Computed values

Task: estimate the r²SCAN result for La5Y11O24 (P1).
Answer: shortest Y–O bond length 2.25 Å and shortest La–O bond length 2.34 Å

Task: estimate the r2SCAN+rVV10 result for Ca2ErPaSb4 (P2/m).
Answer: shortest Pa–Sb bond length 3.03 Å, shortest Er–Sb bond length 3.07 Å and shortest Ca–Sb bond length 3.17 Å

Task: estimate the r2SCAN+U result for CrP2O7 (P21).
Answer: shortest P–O bond length 1.50 Å and shortest Cr–O bond length 1.87 Å

Q: What does r²SCAN give for dichromium nitride (P2/c)?
A: The shortest Cr–N bond length is 1.99 Å.

Q: What does r²SCAN give for Sr2AgSn2 (C2/m)?
A: The shortest Ag–Sn bond length is 2.84 Å, the shortest Sr–Ag bond length is 3.41 Å and the shortest Sr–Sn bond length is 3.42 Å.

Q: What does r2SCAN+rVV10 give for C13H9CdNO4 (C2/c)?
A: The shortest H–C bond length is 1.08 Å, the shortest C–O bond length is 1.26 Å, the shortest N–C bond length is 1.34 Å, the nearest-neighbour C–C distance is 1.38 Å and the shortest N–Cd bond length is 2.29 Å.

Task: estimate the r²SCAN result for NiPd4Zn3 (P4/mmm).
Answer: shortest Ni–Pd bond length 2.60 Å and shortest Pd–Zn bond length 2.60 Å

Task: estimate the r²SCAN result for Ta3Fe8Ga (P3m1).
Answer: nearest-neighbour Fe–Fe distance 2.37 Å, shortest Fe–Ga bond length 2.77 Å and shortest Ta–Fe bond length 2.78 Å

Task: estimate the r2SCAN+rVV10 result for C4H18Cl6Hg3N2O2S2 (P-1).
Answer: shortest H–O bond length 0.98 Å, shortest N–H bond length 1.03 Å, shortest H–C bond length 1.09 Å, shortest C–S bond length 1.83 Å, shortest H–Cl bond length 2.18 Å and shortest Hg–Cl bond length 2.41 Å

Task: estimate the r²SCAN result for InMoSbO6 (P42nm).
Answer: shortest Sb–O bond length 1.99 Å, shortest Mo–O bond length 2.01 Å and shortest In–O bond length 2.12 Å

Task: estimate the r²SCAN result for Ti4Co5Ga (P4/mmm).
Answer: shortest Ti–Co bond length 2.52 Å and shortest Co–Ga bond length 2.54 Å

Q: What does r²SCAN give for Sr2Ni3RhGe4 (P-4m2)?
A: The shortest Ni–Ge bond length is 2.42 Å, the shortest Rh–Ge bond length is 2.46 Å and the shortest Sr–Ni bond length is 3.20 Å.

Q: What does r2SCAN+rVV10 give for YSb3Te6 (P21/m)?
A: The shortest Sb–Te bond length is 2.86 Å and the shortest Y–Te bond length is 3.14 Å.

Task: estimate the r2SCAN+rVV10 result for C6H2ClLi2N9 (P1).
Answer: shortest N–H bond length 1.01 Å, shortest C–N bond length 1.31 Å, shortest Li–N bond length 1.94 Å and shortest Li–Cl bond length 2.38 Å

Q: What does r²SCAN give for SrCa(OH)2Cl2 (P3m1)?
A: The shortest O–H bond length is 0.97 Å, the shortest Ca–O bond length is 2.39 Å, the shortest Sr–O bond length is 2.43 Å and the shortest H–Cl bond length is 2.74 Å.

Q: What does r²SCAN give for Ti20Se19 (P1)?
A: The shortest Ti–Se bond length is 2.52 Å.